DFT results

Compound; System; Theory; Remark; Initial-state ΔBE(O 1s) vs. the O mean in the defect-free film [eV]; Defect-induced initial-state shift in the O 1s binding energy of the same atom [eV]
amorphous form of InGaZnO4; "O atom (bonded to 3 In and 1 Zn; 3.31 Å from the defect) at an O vacancy holding one H (charge +1; as H on metal; the missing O was bonded to 1 In and 2 Ga; nearest metals Ga at 1.9 Å, Ga at 2.1 Å, In at 2.3 Å, Zn at 2.8 Å and Zn at 3.1 Å)"; DFT-r2SCAN; "not checked against measurements; a learned potential made the glass; includes a lasting rearrangement of the glass; without the cell's charged background, about 0.2 eV higher per unit of positive charge; with the core hole its sign may differ"; -0.23; 0.04